| formula | space group | system | method | result | experiment |
|---|---|---|---|---|---|
| Ca3Sb | I4/mmm | - | DFT-r2SCAN | density 2.85 g/cm^3; formation energy ΔEcp relative to the most competing phases 58 meV per atom; E_coh per atom 2.94 eV per atom; density of states at the Fermi energy 0.23 per eV per atom | - |
| Ga2Nb4C | #227 | - | DFT-r2SCAN | mean atomic volume 15.2 Å³/atom | - |
| GeO2 | #12 | - | G0W0 from r²SCAN | lowest direct r2SCAN+G0W0 bandgap 4.86 eV; ΔEg (direct minus fundamental, G0W0 from r²SCAN) 0.01 eV | GeO2 (rutile, P42/mnm): optical gap 5.35 eV (direct-allowed transition) |
| WMo2N | C2/m | - | DFT-r2SCAN | mean atomic volume 13.0 Å³/atom | - |
| Y5V2O12 | P-1 | - | r²SCAN+U | shear modulus G 78 GPa; Young's modulus E 200 GPa | - |
| AlMo4N5 | Cm | - | DFT-r2SCAN | magnetic moment 0.00 μ_B/atom | - |
| Tl4SiO4 | #198 | - | DFT-HSE06 | calculated band gap 3.32 eV | - |
| AgMg2P2O8 | #14 | - | DFT-r2SCAN | mean atomic volume 11.8 Å³/atom | - |
| NiTeO4 | #18 | - | r²SCAN+U | mean atomic volume 10.8 Å³/atom | - |
| Cr4CoCdS8 | #216 | - | DFT-r2SCAN | mean atomic volume 18.4 Å³/atom | - |
| Ti2WO7 | P21/c | no spin | r²SCAN+rVV10 | density 5.99 g/cm^3; E_coh per atom 6.74 eV per atom | - |
| Al4CuMn4Ge | #83 | - | DFT-r2SCAN | incompressibility 103 GPa | - |
| GaFeNi2 | #225 | - | DFT-r2SCAN | highest magnetic moment on any atom 3.09 μ_B; volume magnetization μ0M 0.94 T; absolute value of the spin polarization at EF 61 %; energetic preference for ferromagnetism over the lowest-lying alternative ordering 49 meV per magnetic atom | GaFeNi2 (orthorhombic martensite): saturation moment per atom 0.792 μB (5 K) |
| Hf2ZnCaN4 | #10 | - | DFT-r2SCAN | density 8.57 g/cm^3; formation energy ΔEcp relative to the most competing phases 33 meV per atom; E_coh per atom 5.89 eV per atom | - |
| RbSc3In3NO2F20 | #6 | - | DFT-r2SCAN | enthalpy of formation -3.10 eV per atom | - |
| VMn2Te5 | #12 | - | r²SCAN+rVV10 | mean atomic volume 25.7 Å³/atom | - |